Simulation summary

## amorphous SiO2 with 4.1 OH per nm², carrying the product of O-H* + Ru(EtCp)(dmpd) → O-Ru(EtCp)* + Hdmpd, reaction Ru(EtCp)* + H2 → RuH(EtCp)* + H* (with that H on an atom that held the fragment), 1.45 nm² surface unit cell, gas-phase pressure of 10 Pa
transition-state theory on optB88-vdW//r2SCAN+rVV10 results
remark: not checked against measurements; one patch of a glass that a learned potential made; the precursor's own reaction is doubtful; the product can fall back, so it assumes a further step that takes 1 s; the product is barely a minimum; the reference surface isn't in its lowest form; the reference surface relaxed to a lower form; the slab has a lower form
log₁₀ of the net reaction rate per surface site (s⁻¹) at 150 °C, side reactions ignored: -18.2
log₁₀ of the net reaction rate per surface site (s⁻¹) at 250 °C, side reactions ignored: -16.8
log₁₀ of the net reaction rate per surface site (s⁻¹) at 350 °C, side reactions ignored: -15.8
log₁₀ of the net reaction rate per surface site (s⁻¹) at 450 °C, side reactions ignored: -15.1

## a-Si3N4 with 4.3 NH2/nm² and 4.3 NH/nm², reaction N-H* + Ru(EtCp)2 → N-Ru(EtCp)* + EtCpH (Ru(EtCp)2 = bis(ethylcyclopentadienyl)ruthenium) at a full inhibitor layer of CF3COOH (bound by CF3COOH + NH2* → C2O2F3* + NH3; 3.4 per nm²), 1.16 nm² surface unit cell, gas-phase pressure of 10 Pa
transition-state theory on HSE06-D3(BJ)//r2SCAN+rVV10 results
remark: not checked against measurements; its edge-sharing tetrahedra may be unusually reactive; one patch of a glass that a learned potential made; the slab has a lower form; with estimated vibrations
log₁₀ of the net reaction rate per surface site (s⁻¹) at 150 °C, side reactions ignored: -46.7
log₁₀ of the net reaction rate per surface site (s⁻¹) at 250 °C, side reactions ignored: -38.1
log₁₀ of the net reaction rate per surface site (s⁻¹) at 350 °C, side reactions ignored: -32.2

## clean tungsten (110) surface, reaction Mo(CO)6 → Mo(CO)5* + CO* at a full inhibitor layer of hexanethiol (bound by HexSH → C6H13S* + ½ H2; 6.1 per nm²), 1.48 nm² surface unit cell, gas-phase pressure of 10 Pa
transition-state theory on optB88-vdW//r2SCAN+rVV10 results
remark: not checked against measurements; from a constrained structure, not a true saddle; other bonds change too; the final products' energy is unknown; the inhibitors move aside, over an unknown barrier; the top may be a constrained point on the way into the layer; with estimated vibrations
log₁₀ of the net reaction rate per surface site (s⁻¹) at 150 °C, side reactions ignored: -40.7
log₁₀ of the net reaction rate per surface site (s⁻¹) at 250 °C, side reactions ignored: -33.4
log₁₀ of the net reaction rate per surface site (s⁻¹) at 350 °C, side reactions ignored: -28.4

## a-Al2O3 with a surface OH coverage of 7.2 per nm², reaction [C4H10O3P]* + Mo(CO)6 → [C4H10O3P]Mo(CO)5* + CO at a full inhibitor layer of butylphosphonic acid (bound by BuPO3H2 + OH* → PC4H10O3* + H2O; 5.4 per nm²), less one molecule per cell,, 1.11 nm² surface unit cell, gas-phase pressure of 10 Pa
transition-state theory on ωB97M-V//r2SCAN+rVV10 results
remark: not checked against measurements; no saddle was found; one patch of a glass that a learned potential made; the products lie above the transition state; the reference layer relaxed to a lower form; the slab has a lower form; with estimated vibrations
log₁₀ of the net reaction rate per surface site (s⁻¹) at 150 °C, side reactions ignored: -13.0
log₁₀ of the net reaction rate per surface site (s⁻¹) at 250 °C, side reactions ignored: -10.5
log₁₀ of the net reaction rate per surface site (s⁻¹) at 350 °C, side reactions ignored: -8.8

## a-HfO2 with a surface OH coverage of 6.7 per nm², reaction [C6H6N]* + HfI4 → I* + [C6H6N]HfI3 at a full inhibitor layer of aniline (bound by aniline + OH* → C6H6N* + H2O; 4.2 per nm²), less one molecule per cell,, 1.19 nm² surface unit cell, gas-phase pressure of 10 Pa
transition-state theory on HSE06-D3(BJ)//r2SCAN+rVV10 results
remark: not checked against measurements; from a constrained structure, not a true saddle; in the adsorbed product the ligand only bridges to the surface; one patch of a glass that a learned potential made; the constraint may raise the top; with estimated vibrations
log₁₀ of the net reaction rate per surface site (s⁻¹) at 150 °C, side reactions ignored: 0.8
log₁₀ of the net reaction rate per surface site (s⁻¹) at 250 °C, side reactions ignored: 0.3
log₁₀ of the net reaction rate per surface site (s⁻¹) at 350 °C, side reactions ignored: 0.0

## bare Ru(0001), reaction [CO2]H* + RuO4 → [CO2]ORuO2(OH)* at a full inhibitor layer of HCOOH (bound by HCOOH → CHO2* + ½ H2; 7.6 per nm²), 1.57 nm² cell, gas at 10 Pa
transition-state theory on optB88-vdW//r2SCAN+rVV10 results
remark: not checked against measurements; with estimated vibrations
log₁₀ of the net reaction rate per surface site (s⁻¹) at 150 °C, side reactions ignored: -0.3
log₁₀ of the net reaction rate per surface site (s⁻¹) at 250 °C, side reactions ignored: 0.7
log₁₀ of the net reaction rate per surface site (s⁻¹) at 350 °C, side reactions ignored: 0.6